LiF (space group Fm$\bar{3}$m), (111) surface, 16.1 Å slab, with a stepped cut in a cell of 5.64 × 5.64 Å at 60°, on one of the slab's two faces, for the F atom 1.68 Å below the outermost atom by r2SCAN meta-GGA (remark: a lower structure may be missing; may depend on the slab's thickness) => net Bader charge -0.91 e, shortest F-Li interatomic distance 1.898 angstrom
TaAl$_{3}$ (space group I4/mmm), (101) surface, D022 structure, 17.5 Å slab, with a stepped cut in a cell of 5.04 × 7.40 Å at 73°, for the Ta atom 1.67 Å below the outermost atom by r2SCAN meta-GGA (remark: r2SCAN probably overstates the clean faces' magnetism) => net Bader charge -1.14 e, shortest Ta-Al interatomic distance 2.67 angstrom, on-site magnetic moment m 0.18 Bohr magnetons
Bi (space group R$\bar{3}$m), (10$\bar{1}$1) surface, A7 structure, 18.7 Å slab, with a stepped cut in a cell of 9.06 × 9.80 Å at 62°, on one of the slab's two faces, for the Bi atom 1.62 Å below the outermost atom by r2SCAN meta-GGA (remark: may depend on the slab's thickness) => net Bader charge -0.02 e, nearest-neighbor Bi-Bi distance 3.031 angstrom
SiO$_{2}$ (space group P3$_{1}$21), (10$\bar{1}$0) surface, α-quartz structure, 17.0 Å slab, a corrugated cut whose sides interlock by 1.15 Å, with O outermost on both sides, reconstructed in a cell of 7.31 × 7.31 Å at 96°, on one of the slab's two faces, for the Si atom 1.19 Å below the outermost atom by r2SCAN meta-GGA (remark: the slab may have begun to change phase, so it may depend on the thickness; may depend on the slab's thickness) => net Bader charge 3.23 e, shortest Si-O interatomic distance 1.629 angstrom
AlSb (space group F$\bar{4}$3m), (111) surface, 21.4 Å slab, with a stepped cut in a cell of 8.73 × 8.73 Å at 60°, on one of the slab's two faces, for the outermost Sb atom by r2SCAN meta-GGA (remark: the clean faces are a reconstruction, which may need heat to form; may depend on the slab's thickness) => net Bader charge -1.48 e, shortest Sb-Al interatomic distance 2.615 angstrom
BN (space group F$\bar{4}$3m), (110) surface, 19.1 Å slab, cut between atomic planes 1.28 Å apart, with B and N outermost on both sides, reconstructed in a cell of 2.55 × 7.22 Å, for the N atom 0.98 Å below the outermost atom by r2SCAN meta-GGA => net Bader charge -2.27 e, shortest N-B interatomic distance 1.459 angstrom